Calculated properties

We ran SG4 on a neutral aluminum vacancy (VAl) in LaCuAlSi2 (I-4m2) (25-atom cell) and found that its average DOS within approximately ±0.4 eV of the Fermi level is 0.435 states/eV per atom.
We ran DFT (r2SCAN) on neutral antisite tin on the gold sublattice (SnAu) (next to 5 In and 3 Sb) in Au4In3Sn3Sb2 (Cm) (36-atom cell) and found that its average DOS within approximately ±0.4 eV of the Fermi level is 0.403 states/eV per atom.